{"compound": "Cu on Si's site near the interface of pseudomorphic Si0.75Ge0.25 on Si(001)", "system": "2.0 Å into the Si from interface 1, Si coordination 4", "method": "HSE", "remark": "one site in one model; one charge is only metastable", "defect transition level above the valence band of Si0.75Ge0.25 for charge -3 → -2, without lattice relaxation after the transition [eV]": 0.95, "E_relax after vertical transition (-3 → -2) [eV]": 0.13, "1D configuration coordinate offset ΔQ, charge states -2/-3 [amu^½ Å]": 2.0}